Calculations on a 2D slab of bismuth vanadium telluride BiVTe₃ with HSE03 yield a largest atomic spin magnetic moment of 2.076 μ_B.
With PBEsol, we obtain for orthorhombic neodymium oxybromide (NdOBr) [Cmme] a largest atomic spin magnetic moment of 2.831 μ_B.
With r2SCAN, we obtain for hexagonal cesium rubidium manganese fluoride CsRb₂Mn₂F₉ [P6₃/mmc] a largest atomic spin magnetic moment of 3.770 μ_B.
With PBE+U, we obtain for triclinic sodium silver chromium oxide Na₂AgCrO₃ [P1̄] a largest atomic spin magnetic moment of 2.950 μ_B.
With PBEsol, we obtain for rhombohedral zinc nickel oxide ZnNi₃O₄ [R3̄m] (+2% biaxial strain in the (0001) plane) a largest atomic spin magnetic moment of 1.288 μ_B, an elastic strain energy of 5.490 meV atom⁻¹ and a mean in-plane stress (negative in compression) of 5.164 GPa.
Calculations on hexagonal cobalt indium aluminum oxide Co₄InAlO₇ [P6₃/mmc] with r2SCAN yield a largest atomic spin magnetic moment of 2.620 μ_B.
With AM05, we obtain for rhombohedral bismuth iron aluminum oxide Bi₂FeAlO₆ [R3] (+2.4% biaxial strain in the (11-20) plane) a largest atomic spin magnetic moment of 3.929 μ_B.
With PBE, we obtain for trigonal intermetallic TaWFe₄ [P3̄m1] a largest atomic spin magnetic moment of 1.650 μ_B.
With PBE+U, we obtain for Ag₂CoAlF₇ weberite a largest atomic spin magnetic moment of 2.800 μ_B.
Calculations on rhombohedral ordered EuGa₀.₅Al₁.₅ [R3̄m] with PBE yield a largest atomic spin magnetic moment of 6.711 μ_B.
With PBEsol, we obtain for CoCuRh4O8 [F-43m] (-1.5% uniaxial strain along [001]) a largest atomic spin magnetic moment of 2.384 μ_B, an elastic strain energy of 0.789 meV atom⁻¹ and a σ_uniaxial (tensile > 0) of -1.526 GPa.
With HSEsol, we obtain for trigonal manganese germanium nitride (MnGeN₂) [P3m1] (+2% biaxial strain in the (0001) plane) (remark: not the ground state) a largest atomic spin magnetic moment of 4.305 μ_B. In the lab, unstrained MnGeN2 (phase not stated) shows an ordered moment of 4.8 μB (for Mn, 4.2 K).